First-principles data

Crystal & Symmetry & Case & Theory & Remark & Arrhenius activation energy at 300 °C of the net-transport (not tracer) diffusivity of Hf (in the basal plane) [eV] & Log10 of the net-transport (not tracer) diffusivity of Hf in cm²/s at 100 °C (in the basal plane) & Log10 of the net-transport (not tracer) diffusivity of Hf in cm²/s at 300 °C (in the basal plane) & Log10 of the net-transport (not tracer) diffusivity of Hf in cm²/s at 400 °C (in the basal plane) & Prefactor of the net-transport (not tracer) diffusivity of Hf (in the basal plane) [cm²/s] & Activation volume of the net-transport (not tracer) diffusivity of Hf (in the basal plane) [atomic volumes] \\
\hline
Al$_{3}$Hf & I4/mmm & D0_22 phase at stoichiometry & r²SCAN + transition-state theory with r²SCAN vibrations & this method missed its lab check on diffusion in compounds; a lower path may exist & 3.33 & -48.0 & -32.3 & -27.9 & 0.001 & 0.39 \\